Computed values

PBEsol gives ordered K0.5Na0.5Ta0.5Nb0.5O3 (Pmmm, #47) (remark: doubtful: the cell and its end members may not have kept one structure) an energy relative to the composition-weighted average of K2TaNbO6 and Na2TaNbO6 in their P4/mmm forms of 0.905 meV atom⁻¹.